{"formula": "Cd₃Zn₂Te₅", "sg": "I4̄m2", "xc": "GGA-PBEsol", "remark": "doubtful", "ε(0)": 12}
{"formula": "PbTiO3", "sg": "R3m", "case": "on the lattice of PbHfO3", "xc": "r²SCAN", "ε(0)": 77, "expt.": "unstrained PbTiO3 (perovskite, P4mm): static permittivity 200 (approximate value)"}
{"formula": "Al₃InS₆", "sg": "Cm", "case": "+2% (001) biaxial strain", "xc": "GGA-PBEsol", "ε(0)": 7}
{"formula": "wurtzite MgSe", "sg": "P63mc", "case": "+2% biaxial strain in the (0001) plane", "xc": "r²SCAN+D3(BJ)-ATM", "ε(0)": 7}
{"formula": "ZnGaPS", "sg": "R3m", "xc": "GGA-PBEsol", "ε(0)": 11}
{"formula": "SrZn₂TeO₆", "sg": "R3̄", "xc": "r²SCAN", "ε(0)": 11}
{"formula": "Cs₃Rb₂LiSb₂", "sg": "R3̄m", "xc": "r²SCAN", "ε(0)": 14}
{"formula": "Ti₄Pt₄In₂BiSb", "sg": "I4̄", "xc": "GGA-PBEsol", "remark": "doubtful", "ε(0)": 28}
{"formula": "MgSnBr6", "sg": "R-3", "case": "+3% biaxial strain in the (0001) plane", "xc": "r²SCAN+D3(BJ)", "ε(0)": 11}
{"formula": "Ba2CaH6", "sg": "P-3m1", "xc": "GGA-PBEsol", "ε(0)": 46}
{"formula": "Sr₄PbTeSe₄", "sg": "I4/m", "xc": "r²SCAN", "ε(0)": 22}
{"formula": "K₂LiScI₂Br₄", "sg": "I4/m", "case": "-1.5% (110) biaxial strain", "xc": "r²SCAN", "ε(0)": 13}
{"formula": "Al₄GeO₈", "sg": "C2/m", "case": "+2% [100] uniaxial strain, lateral dimensions fixed", "xc": "r²SCAN", "ε(0)": 8}
{"formula": "HfSi₃C₄", "sg": "P4̄m2", "case": "keeping the TiSi₃C₄ lattice", "xc": "r²SCAN", "remark": "doubtful", "ε(0)": 13}
{"formula": "CsAcSeS", "sg": "P2/m", "xc": "r²SCAN+D3(BJ)-ATM", "ε(0)": 11}
{"formula": "MgCdAl4O8", "sg": "F-43m", "xc": "r²SCAN+D3(BJ)", "ε(0)": 8}
{"formula": "orthorhombic BaSi2", "sg": "Pnma", "case": "-3% uniaxial strain along [010], other dimensions held", "xc": "r²SCAN", "remark": "doubtful", "ε(0)": 17}
{"formula": "Ba₂LaTaO₆", "sg": "R3̄", "xc": "r²SCAN+D3(BJ)", "ε(0)": 42, "expt.": "Ba(La0.5Ta0.5)O3 (alloy): static permittivity 27.1 (ceramic, at 8.7 GHz)"}
{"formula": "In2TeS", "sg": "Pmn21", "case": "+1% uniaxial strain along [001]", "xc": "r²SCAN", "ε(0)": 16}
{"formula": "YAP (YAlO₃)", "case": "-0.8% (001) biaxial strain", "xc": "r²SCAN", "ε(0)": 17, "expt.": "unstrained YAlO3 (Pnma): static permittivity 15.7 (at microwave frequency)"}
{"formula": "Ba₂SrCaO₄", "sg": "P2/m", "xc": "r²SCAN", "ε(0)": 38}
{"formula": "Ti₂Rh₂AsP", "sg": "P4̄m2", "xc": "r²SCAN", "remark": "doubtful", "ε(0)": 24}
{"formula": "LiCa₂NS", "sg": "P4/mmm", "xc": "GGA-PBEsol", "remark": "doubtful", "ε(0)": 27}
{"formula": "Cd₂Sn₃O₈", "sg": "C2/m", "case": "under 3 GPa pressure", "xc": "GGA-PBEsol", "remark": "doubtful", "ε(0)": 11}